Calculated properties

crystal  symmetry  system  functional  volume [A^3/atom]
V2CN  Amm2, no. 38  -  vdW-DF-cx  9.4
Sr2Lu2Cu2Se3S3  Cm  -1.5% uniaxial strain along [010]  DFT (r2SCAN)  22.3
Sc2ZnTiO6  R-3, no. 148  -  r2SCAN+D3(BJ)-ATM  11.1
B2Al2PSb2As  C2, no. 5  -  r2SCAN-L  19.9